First-principles data

We ran harmonic transition-state theory on rev-vdW-DF2 on the bond scission of adsorbed CH3CNHC that gives CH3CNC* and H* on ruthenium (10-15) (remark: this method missed its lab check on barriers) and found that its log10 of the forward rate constant in s⁻¹ at 200 °C is 1.5, its log10 of the forward rate constant in s⁻¹ at 300 °C is 3.5, its log10 of the forward rate constant in s⁻¹ at 400 °C is 4.9 and its log10 of the backward rate constant in site⁻¹ s⁻¹ at 300 °C and unit coverages is 1.4.